{"formula": "Ta3AlC", "sg": "#221", "xc": "DFT-LDA", "near-Fermi-level density of states (DOS, window half-width ≈ 0.2 eV) [states/eV per atom]": 1.330}
{"formula": "CsRbPb2Cl6", "sg": "#123", "xc": "PBE+D3(BJ)", "hole effective mass (harmonic mean over directions) [m0]": 0.186}